Calculated properties

Crystal	Symmetry	System	Functional	Remark	Result
cotunnite HfO<sub>2</sub>	-	Gd-on-Hf substitution (Gd<sub>Hf</sub>), 6.25% Gd	r2SCAN	-	net spin moment of the cell 6.095 μB; largest spin moment on one atom 6.729 μB
Ag2FeGeSe4	Pm	Sb substituting for Ge, 1 in 4	LDA	doubtful	net spin moment of the cell 0.302 μB; largest spin moment on one atom 3.321 μB
Ir1 Nb1	Pmma	Fe-on-Nb substitution (Fe<sub>Nb</sub>) (site 2 of 2), 1 in 12	PBEsol	doubtful	net spin moment of the cell 1.134 μB
Ag1 F6 Na2 Tl1	R3	neutral Tl interstitial (Tl<sub>i</sub>), 30-atom cell	PBEsol	doubtful	net spin moment of the cell 0.122 μB; largest spin moment on one atom 0.032 μB
antifluorite Li<sub>2</sub>S	-	neutral H interstitial defect (H<sub>i</sub>), 48-atom cell	PBEsol	-	net spin moment of the cell 1 μB; largest spin moment on one atom 0.259 μB
Br1 Sb1 Sr2	R-3m	Sn-on-Sb substitution (Sn<sub>Sb</sub>), 1 in 7	r2SCAN	-	net spin moment of the cell 0.997 μB; largest spin moment on one atom 0.264 μB
Ga1 Mg2 Mn1 N4	Pmn2<sub>1</sub>	neutral antisite Ga on the Mn sublattice (Ga<sub>Mn</sub>), 32-atom cell	r2SCAN	-	net spin moment of the cell 4 μB; largest spin moment on one atom 1.605 μB
Co1 Si1 V1	R-3m	neutral H interstitial defect (H<sub>i</sub>), 24-atom cell	r²SCAN+rVV10	-	net spin moment of the cell 1 μB; largest spin moment on one atom 0.797 μB
Al1 O4 W1	C2/m	Co-on-Al substitution (Co<sub>Al</sub>), 25% Co	LDA	doubtful: the moment doesn't fit the electron count, so bands are partly filled on this k-mesh	net spin moment of the cell 0.501 μB; largest spin moment on one atom 0.415 μB
chalcopyrite ZnSnP<sub>2</sub>	-	Co-on-Sn substitution (Co<sub>Sn</sub>), 1 in 8	SCAN	-	net spin moment of the cell 1 μB; largest spin moment on one atom 1.339 μB
CdIn2GeN4	I-42m	neutral Ge vacancy, 32-atom cell	PBEsol	-	net spin moment of the cell 3.926 μB; largest spin moment on one atom 0.546 μB
ordered Cd<sub>0.125</sub>Zn<sub>0.875</sub>S<sub>0.625</sub>Se<sub>0.375</sub>	P3m1	Sb-on-S substitution (Sb<sub>S</sub>) (site 2 of 5), 1 in 15	r²SCAN+D4	doubtful: the moment doesn't fit the electron count, so bands are partly filled on this k-mesh	net spin moment of the cell 0.750 μB; largest spin moment on one atom 0.205 μB
Ge11 Si2 Sn1	Cm	neutral Si vacancy (V<sub>Si</sub>) (site 1 of 2), 42-atom cell	LDA	-	net spin moment of the cell 0.000 μB; largest spin moment on one atom 0.000 μB
Mo2 O9 Zn3	P2<sub>1</sub>/m	Cu-on-Zn substitution (Cu<sub>Zn</sub>) (site 3 of 3), 1 in 6	r2SCAN	-	net spin moment of the cell 1 μB; largest spin moment on one atom 0.698 μB
Mo2V2S5Se3	P1	In substituting for Mo (next to 3 S and 3 Se), 1 in 4	r²SCAN+D3(BJ)-ATM	doubtful	net spin moment of the cell 2.26 μB
Al1 Cr1 Hf1 Ru1	F-43m	neutral Ru vacancy (V<sub>Ru</sub>), 32-atom cell	PBEsol	doubtful: the moment doesn't fit the electron count, so bands are partly filled on this k-mesh	net spin moment of the cell 25.78 μB; largest spin moment on one atom 2.993 μB
Bi2 O5 Sr2	Pnma	Ti-on-Bi substitution (Ti<sub>Bi</sub>) (site 2 of 2), 1 in 8	PBEsol	-	net spin moment of the cell 1 μB; largest spin moment on one atom 0.283 μB
ZnTe	P6422	Re substituting for Zn, 1 in 12	rVV10	-	net spin moment of the cell 1 μB; largest spin moment on one atom 0.756 μB
C40 CrSi<sub>2</sub>	-	Mn-on-Si substitution (Mn<sub>Si</sub>), 1 in 18	r2SCAN	-	net spin moment of the cell 4.976 μB; largest spin moment on one atom 3.321 μB
Ga1 P1	-	Ru-on-Ga substitution (Ru<sub>Ga</sub>), 1 in 27	MS1	doubtful: the moment doesn't fit the electron count, so bands are partly filled on this k-mesh	net spin moment of the cell 0.750 μB; largest spin moment on one atom 0.397 μB
MgCd2ZnO4	Cm	neutral Cd vacancy (site 4 of 4), 32-atom cell	r2SCAN	-	net spin moment of the cell 2 μB; largest spin moment on one atom 0.424 μB
Sr2H3B5O11	C2	N substituting for O (site 6 of 6), 1 in 22	LDA	-	net spin moment of the cell 1 μB; largest spin moment on one atom 0.631 μB
C2 K2 Mg1 O6	R-3m	Ag-on-Mg substitution (Ag<sub>Mg</sub>), 1 in 4	r²SCAN+D4	doubtful: the moment doesn't fit the electron count, so bands are partly filled on this k-mesh	net spin moment of the cell 0.778 μB; largest spin moment on one atom 0.369 μB
Cr3 K1 O8	P-1	neutral Cr vacancy (V<sub>Cr</sub>) (6-fold site), 36-atom cell	PBEsol+U	-	net spin moment of the cell 3 μB; largest spin moment on one atom 1.706 μB
Mo2 O8 Pr1 Tl1	P4/nnc	W-on-Mo substitution (W<sub>Mo</sub>), 1 in 4	r2SCAN	-	net spin moment of the cell 4 μB; largest spin moment on one atom 1.828 μB
O5 V2	C2/m	Cl-on-O substitution (Cl<sub>O</sub>) (3-fold site), 1 in 20	MS-B86bl	-	net spin moment of the cell 1 μB; largest spin moment on one atom 0.662 μB
Fe1 La1 O3	Imma	S-on-O substitution (S<sub>O</sub>) (5-fold site), 16.7% S	r2SCAN	-	net spin moment of the cell 9.991 μB; largest spin moment on one atom 3.974 μB
ilmenite-type ZnSiO3	R-3	Fe substituting for Zn, 1 in 8	r²SCAN+rVV10	-	net spin moment of the cell 4 μB; largest spin moment on one atom 3.485 μB
chalcopyrite CdSiAs<sub>2</sub>	-	Ge-on-As substitution (Ge<sub>As</sub>), 1 in 16	r²SCAN+D3(BJ)	-	net spin moment of the cell 0.994 μB; largest spin moment on one atom 0.203 μB
Ba2 Fe1 La1 O6	Fm-3m	Zr-on-La substitution (Zr<sub>La</sub>), 1 in 4	PBEsol	doubtful: the cell isn't fully relaxed	net spin moment of the cell 11.29 μB; largest spin moment on one atom 2.342 μB
MgFeRhPt	F-43m	Ag substituting for Rh, 1 in 8	r2SCAN	doubtful	net spin moment of the cell 34.32 μB
Ac1 H1 O1	F-43m	As-on-O substitution (As<sub>O</sub>), 1 in 8	PBEsol+SOC	-	net spin moment of the cell 0.903 μB; largest spin moment on one atom 0.255 μB; largest orbital moment on one atom, in size 0.001 μB